Calculated properties

rutile GeO₂ [P4₂/mnm], gold substituting for germanium, charge -1, spin 1, about D2h symmetry, nucleus: Au with 6 O at 2.07 to 2.08 Å, part of the defect and with the most spin / HSE06 (remark: transition-metal guests' couplings missed their lab check; the orbital term is left out, and may be large) / principal component of the ¹⁹⁷Au HFC tensor with the smallest absolute value: -138 MHz / intermediate-magnitude principal value of the ¹⁹⁷Au hyperfine tensor: -140 MHz / ¹⁹⁷Au principal hyperfine coupling constant of largest magnitude: -146 MHz / core-polarisation part of the ¹⁹⁷Au Fermi-contact coupling: -96.5 MHz